Computed values

Within r²SCAN+SOC, Cu<sub>7</sub>Al (No. 225) is found to have a near-Fermi-level density of states (DOS, window half-width ≈ 0.4 eV) of 0.280 states/eV per atom.
Within HSE06 hybrid DFT, a Si<sub>C</sub> center (next to 2 Nb, 3 Ta and 1 Ti) in Ta<sub>3</sub>Nb<sub>2</sub>TiC<sub>6</sub> (No. 2) (1/12 substitution) is found to have a near-Fermi-level density of states (DOS, window half-width ≈ 0.4 eV) of 0.265 states/eV per atom.
A neutral Pt<sub>Y</sub> center (site 2 of 2) in Y<sub>3</sub>TaPt<sub>12</sub> (No. 123) (cell size N<sub>atoms</sub> = 32) was studied in vdW-DF3-opt2, where its near-Fermi-level density of states (DOS, window half-width ≈ 0.4 eV) equals 0.639 states/eV per atom.
A neutral V<sub>Al</sub> center (7-fold site) in Ca<sub>2</sub>Al<sub>3</sub>Si<sub>4</sub> (No. 4) (cell size N<sub>atoms</sub> = 36) was studied in r²SCAN-L, where its near-Fermi-level density of states (DOS, window half-width ≈ 0.4 eV) equals 0.331 states/eV per atom.
A neutral V<sub>Ba</sub> center in Ba<sub>3</sub>Bi<sub>4</sub>O<sub>12</sub> (No. 204) (cell size N<sub>atoms</sub> = 38) was studied in r2SCAN meta-GGA, where its near-Fermi-level density of states (DOS, window half-width ≈ 0.4 eV) equals 0.090 states/eV per atom.
Within DFT-LDA, Ni<sub>6</sub>TiSi<sub>2</sub>Ge<sub>2</sub> (No. 38) is found to have a near-Fermi-level density of states (DOS, window half-width ≈ 0.4 eV) of 0.577 states/eV per atom.
AgF<sub>3</sub> (No. 62) was studied in r2SCAN meta-GGA, where its near-Fermi-level density of states (DOS, window half-width ≈ 0.4 eV) equals 0.273 states/eV per atom.
Within HSE12s, a neutral Zr<sub>Hf</sub> center in Y<sub>2</sub>HfZrN<sub>4</sub> (No. 10) (cell size N<sub>atoms</sub> = 32) is found to have a near-Fermi-level density of states (DOS, window half-width ≈ 0.4 eV) of 0.196 states/eV per atom.
A Ca<sub>Ta</sub> center (site 1 of 2) in TaIr (No. 51) (1/12 substitution) was studied in DFT (PBEsol), where its near-Fermi-level density of states (DOS, window half-width ≈ 0.4 eV) equals 0.774 states/eV per atom.
Within DFT (PBEsol), a neutral Gd<sub>Cu</sub> center in Gd<sub>2</sub>CuO<sub>4</sub> (No. 64) (cell size N<sub>atoms</sub> = 28) is found to have a near-Fermi-level density of states (DOS, window half-width ≈ 0.4 eV) of 0.091 states/eV per atom, a spin polarisation in the vicinity of the Fermi level of -0.08 %, a M<sub>tot</sub> per cell of 63 μB and a maximum local spin moment of 6.845 μB.
Within HSE06 hybrid DFT, a neutral V<sub>N</sub> center (next to 2 Mo and 3 Ta) in Ta<sub>2</sub>MoN<sub>3</sub> (No. 26) (cell size N<sub>atoms</sub> = 24) is found to have a near-Fermi-level density of states (DOS, window half-width ≈ 0.4 eV) of 0.292 states/eV per atom.
Within mBEEF, Cd substituting for Ag (next to 4 Ag and 8 Al) in Ag3Al5 (P-4m2) (1 in 12) is found to have a near-Fermi-level density of states (DOS, window half-width ≈ 0.4 eV) of 0.359 states/eV per atom.
Cd substituting for Al in YPd2Al3 (P6/mmm) (1 in 18) was studied in r²SCAN+rVV10, where its near-Fermi-level density of states (DOS, window half-width ≈ 0.4 eV) equals 0.405 states/eV per atom.
Y<sub>6</sub>Zn<sub>5</sub>Al (No. 65) was studied in HSE06 hybrid DFT, where its near-Fermi-level density of states (DOS, window half-width ≈ 0.4 eV) equals 0.615 states/eV per atom.
A neutral V<sub>Ni</sub> center in La<sub>2</sub>Ni<sub>2</sub>GeSi (No. 99) (cell size N<sub>atoms</sub> = 24) was studied in MVS, where its near-Fermi-level density of states (DOS, window half-width ≈ 0.4 eV) equals 0.822 states/eV per atom.
Within r²SCAN+rVV10, a nanosheet of CrMnSe<sub>4</sub> is found to have a near-Fermi-level density of states (DOS, window half-width ≈ 0.4 eV) of 0.348 states/eV per atom, a spin polarisation in the vicinity of the Fermi level of 57.70 % and a maximum local spin moment of 3.305 μB.
Within TASK, a neutral C<sub>i</sub> center in TaIrSi (No. 62) (cell size N<sub>atoms</sub> = 24) is found to have a near-Fermi-level density of states (DOS, window half-width ≈ 0.4 eV) of 0.273 states/eV per atom.
Within r2SCAN meta-GGA, Ni substituting for Ir in Y2IrRh (Fm-3m) (1 in 8) is found to have a near-Fermi-level density of states (DOS, window half-width ≈ 0.4 eV) of 0.406 states/eV per atom.
La<sub>3</sub>Ni<sub>3</sub>Au<sub>3</sub>Sn<sub>5</sub>Sb (No. 1) (near configuration) was studied in r²SCAN+SOC, where its near-Fermi-level density of states (DOS, window half-width ≈ 0.4 eV) equals 0.397 states/eV per atom.
Within HSE06 hybrid DFT, a Ga<sub>Sn</sub> center in MnSn<sub>2</sub>SbO<sub>8</sub> (No. 65) (1/4 substitution) is found to have a near-Fermi-level density of states (DOS, window half-width ≈ 0.4 eV) of 0.000 states/eV per atom, a M<sub>tot</sub> per cell of 7 μB and a maximum local spin moment of 3.504 μB.
A neutral Li<sub>i</sub> center in Y<sub>6</sub>VO<sub>12</sub> (No. 148) (cell size N<sub>atoms</sub> = 38) was studied in r²SCAN+rVV10, where its near-Fermi-level density of states (DOS, window half-width ≈ 0.4 eV) equals 0.384 states/eV per atom, its spin polarisation in the vicinity of the Fermi level equals -20.28 %, its M<sub>tot</sub> per cell equals 0.994 μB and its maximum local spin moment equals 0.112 μB.
Within DFT (PBEsol), In<sub>8</sub>Sn<sub>3</sub> (No. 12) is found to have a near-Fermi-level density of states (DOS, window half-width ≈ 0.4 eV) of 0.452 states/eV per atom.
Within DFT-LDA, TiCu<sub>2</sub>Ga (No. 225) is found to have a near-Fermi-level density of states (DOS, window half-width ≈ 0.4 eV) of 0.449 states/eV per atom.
TiRu<sub>2</sub>RhAl<sub>2</sub> (No. 99) was studied in DFT-LDA, where its near-Fermi-level density of states (DOS, window half-width ≈ 0.4 eV) equals 0.404 states/eV per atom.
Within DFT-LDA, an Au<sub>Pd</sub> center in VPdNi<sub>4</sub> (No. 216) (1/4 substitution) is found to have a near-Fermi-level density of states (DOS, window half-width ≈ 0.4 eV) of 1.002 states/eV per atom.
A neutral Nb<sub>Mo</sub> center in Nb<sub>2</sub>WMo (No. 216) (cell size N<sub>atoms</sub> = 32) was studied in WC, where its near-Fermi-level density of states (DOS, window half-width ≈ 0.4 eV) equals 0.710 states/eV per atom.
Within rev-vdW-DF2, Ti substituting for Sn in Pd2Sn (Pnma) (1 in 8) is found to have a near-Fermi-level density of states (DOS, window half-width ≈ 0.4 eV) of 0.424 states/eV per atom.
Within TM, TiPt<sub>4</sub>Se<sub>10</sub> (No. 164) is found to have a near-Fermi-level density of states (DOS, window half-width ≈ 0.4 eV) of 0.259 states/eV per atom.
A Nb<sub>Ir</sub> center in CrIr<sub>3</sub> (No. 221) (x_Nb = 4.17%) was studied in r2SCAN meta-GGA, where its near-Fermi-level density of states (DOS, window half-width ≈ 0.4 eV) equals 0.721 states/eV per atom, its spin polarisation in the vicinity of the Fermi level equals 29.04 %, its M<sub>tot</sub> per cell equals 12.71 μB and its maximum local spin moment equals 2.503 μB.
Within DFT (PBEsol), Cd substituting for Ga (next to 6 Mg and 3 Sc) in MgScGa (P31m) (1 in 9) is found to have a near-Fermi-level density of states (DOS, window half-width ≈ 0.4 eV) of 0.422 states/eV per atom.
Within mBEEF, a neutral V<sub>O</sub> center in Ir<sub>2</sub>InO<sub>6</sub> (No. 162) (cell size N<sub>atoms</sub> = 27) is found to have a near-Fermi-level density of states (DOS, window half-width ≈ 0.4 eV) of 0.504 states/eV per atom, a spin polarisation in the vicinity of the Fermi level of -9.50 %, a M<sub>tot</sub> per cell of 3.773 μB and a maximum local spin moment of 0.483 μB.
Within DFT-LDA, a neutral V<sub>Hg</sub> center in CaHg<sub>2</sub> (No. 191) (cell size N<sub>atoms</sub> = 36) is found to have a near-Fermi-level density of states (DOS, window half-width ≈ 0.4 eV) of 0.528 states/eV per atom.